We ran HSE06 on a C dangling bond (backed by three C, a C on a Si site of the top layer) with Al in place of the C near the interface of SiO2 on the polar faces of 4H-SiC (model 4) (1.1 Å into the 4H-SiC from interface 1, the Si face, (0001), of 4H-SiC against SiO2) (remark: one site in one model; shallow levels aren't counted) and found that its charge state of lowest formation energy for E_F from E_v to E_c of 4H-SiC is 0.00 e.
When C in place of Si close to the boundary between the Al₂O₃ film and the 4H-SiC(0001) substrate (4.2 Å from interface 1 toward the 4H-SiC bulk, Si face (0001) of 4H-SiC in contact with Al₂O₃, C-coordinated site, CN = 4) is calculated with HSE06 (remark: one site in one model; shallow levels aren't counted), the charge state of lowest formation energy for E_F from E_v to E_c of 4H-SiC is 0.00 e.